## Pr4Zn2P2O5 (space group R-3m), U: 5, valence: 3
r2SCAN+U, with Pr³⁺ and U = 5 eV results
uppermost filled 4f level position calculated with r2SCAN + Hubbard U: -3.8 eV
energy position of the first unoccupied 4f state from r²SCAN+U: 1.9 eV